According to r2SCAN+rVV10, the etch step *WBr3 + *Br → WBr4(g) (the W is an adatom, and takes Br from the terrace) on W(110) with 3.5 Br per nm² on its terrace (1.13 nm² cell) (remark: not checked against measurements; the initial surface has a lower form; the open-shell product is less sure; the products lie above the transition state; the saddle covers only part of the step; the saddle may be that of another motion) has an overall activation barrier including product desorption (maximum energy increase from any state to a subsequent one) of 6.28 eV. At the rev-vdW-DF2 level, Ta(N(CH3)2)2 adsorbed on N-terminated ε-TaN(10-11) shows a total net Bader charge summed over the adsorbate atoms of 0.66 e, a work function shift on adsorption at 1 adsorbate per 1.12 nm² of -0.98 eV and a highest harmonic wavenumber of the adsorbate of 3010 cm^-1. At the DD-PBE0 on r2SCAN+rVV10 geometries level, rutile TiO2 with 1 Hf for Ti in 8 formula units ((110) film at 0% biaxial strain, space group C2/m) (remark: not checked against measurements; for one orientation of the dopants) shows a calculated electronic band gap of 3.23 eV. According to r2SCAN+rVV10//rev-vdW-DF2, the reaction Ni(CH2CHCH)* → Ni* + CH2CHCH* on Al/Ni-terminated NiAl(110) precovered with 6.4 Al(CH3) per nm² (0.94 nm² cell) (remark: this method puts whole depositions too far uphill; the layer rearranges into a higher form than its reference, and a lower one may exist; an adsorbed state may be short-lived) has a reaction energy E_rxn, non-interacting separate adsorbates of -0.48 eV. According to r2SCAN+rVV10, an isolated Al2O3(100) slab of 4 cation layers built from the θ phase (C2/m) (indexed on a 11.8 × 2.9 × 5.6 Å cell, bare) (remark: not checked against measurements) has a longitudinal surface stress along the 2.90 Å edge of the surface cell (negative if compressive) of 4.03 N/m, a transverse surface stress (90° to the 2.90 Å cell axis, tensile > 0) of 2.02 N/m and an absolute shear surface stress along the 2.90 Å lattice vector of 0.00 N/m. According to ωB97M-V/SMD//B3LYP-D4, aqueous-phase Si–Si bond scission by water (aided by HF) in the Si(SiH3)F2-SiH3 cluster model of Si (3 further explicit waters, etchant at 1 mol/L, associative path) (remark: this method missed its lab check) has a relative electronic energy of the product complex (separated reactants set to zero) of -142.7 kJ/mol. At the RPBE//rev-vdW-DF2 level, CF2C(O)CC(CF3)O(a) → CF3C(O)CCO(a) + CF2(a) on the iridium (211) surface shows an activation barrier relative to the adsorbed reactant of 0.50 eV. At the r2SCAN+rVV10 level, O2 at the Se site of a free-standing CdI2-type (1T) ZrSe2 monolayer (remark: depends on the cell's size; the same atoms are lower as another defect; a lower bound, as the guest's own compounds aren't counted; not checked against measurements) shows a neutral dopant formation energy in Zr-rich conditions with O2(g) as the O reference of -6.73 eV and a neutral dopant formation energy in Se-rich conditions with O2(g) as the O reference of -4.49 eV. According to r2SCAN+rVV10, Co_5 supported on α-cristobalite SiO2(101) with Si-CH3 groups at a coverage of 4.9 nm⁻² (unreacted with the surface) (remark: this method missed its lab check; may include a change of the surface itself; a lower flat form between the capping groups may have been missed; rests on an intact structure that is metastable against reacting with the surface; the flat form isn't level) has an energy of the heaped or upright form less the flat-lying form of -1.15 eV. According to r2SCAN ΔSCF on r2SCAN+rVV10 geometries, an N atom (bonded to N and C, and to Hf of the surface) of intact adsorbed benzotriazole on non-crystalline HfO2 carrying 6.7 OH per nm² of surface (coverage 0.84 per nm²) (remark: not checked against measurements; one small patch, and a learned potential made the glass) has a core-level N 1s binding-energy shift (relative to N bonded to N and C in gaseous benzotriazole) of -0.53 eV, an initial-state part of the N 1s shift (relative to N bonded to N and C in gaseous benzotriazole) of 0.90 eV and a final-state (screening) part of the N 1s shift (relative to N bonded to N and C in gaseous benzotriazole) of -1.43 eV. At the transition-state theory on r2SCAN+rVV10 level, the reaction Si-CH3 + CH3OH → Si-OCH3 + CH4 of one molecule with one Si-CH3 bond in organosilicate glass (SiCOH) with two methyl groups to three Si (modelled as Si27C18O45H54) (at one 1.84 Å bond picked for a low transition state and for a low product, with the attacked Si bonded to 3 O and 1 C, and the leaving C to 3 H and 1 Si at angles of 109°, 112° and 112° to the bond) (remark: not checked against measurements; the glass is a bond-switching model; no tunnelling or back reaction) shows a log10 of the frequency factor in s⁻¹ at 900 °C, zero-point term included of 12.7. At the RPBE//rev-vdW-DF2 level, H atom transfer from adsorbed CH3CCHCCH3 to the Al-terminated θ-CuAl2(001) surface, leaving CH3CCHCCH2* shows an activation barrier relative to the adsorbed reactant of 1.24 eV. According to r2SCAN-D4/SMD//B3LYP-D4, the aqueous cleavage of the Ti-O bond of Ti(OH)2F-OTi(OH)3 (a cluster model of TiO2) by HF2⁻ (3 further explicit waters, etchant at 1 mol/L, a path on which the metal first binds the new group) (remark: this method missed its lab check; the change with temperature is unreliable; the metal has fewer neighbors than in many solids, so may react far more easily than its film; the metal may hold too few waters; ωB97M-V's barriers on metals are below measured ones; forms with a further bridge, which can be much lower, were left out) has a per-bond log10 TST rate (rate in s⁻¹) for 1 M etchant at T = 80 °C of 4.6. At the transition-state theory on PBE0-D3(BJ) level, the gas-phase reaction Mo(NEtMe)4 → Mo(NHMe)(NEtMe)3 + C2H4 (remark: not checked against measurements) shows a base-10 logarithm of the high-pressure limiting rate constant (in s⁻¹) at 200 °C of -16.6, a base-10 logarithm of the high-pressure limiting rate constant (in s⁻¹) at 300 °C of -11.3 and a base-10 logarithm of the high-pressure limiting rate constant (in s⁻¹) at 400 °C of -7.5. According to harmonic transition-state theory on rev-vdW-DF2, TiNI* dissociation into TiI* and N* on the N/Ti-terminated TiN(100) surface (remark: this method missed its lab check on barriers) has a log10 of the rate constant of the forward reaction in s⁻¹ at 200 °C of -20.7, a log10 of the rate constant of the forward reaction in s⁻¹ at 300 °C of -14.9, a log10 of the rate constant of the forward reaction in s⁻¹ at 400 °C of -10.9 and a log10 of the reverse reaction rate per site in s⁻¹ at unit coverages and 300 °C of 11.0. According to ωB97M-V/SMD//B3LYP-D4, the third transition state in the aqueous cleavage of the Si-As bond of Si(OH)3-AsH2 (a cluster model of arsenic-doped silicon) by water (3 further explicit waters, in pure water, associative path; at this point: 2 H transfers) has an IAO partial charge of the central Si of 1.96 e and an IAO atomic charge on the departing As atom of -0.64 e.